Computed values

Q: What does optB88-vdW//rev-vdW-DF2 give for the elementary step cyclo[CH2CH2CHCHCH]* → CpH* + H* over Ir(100) (remark: not checked against measurements)?
A: The energy of reaction with all species adsorbed separately is -0.76 eV.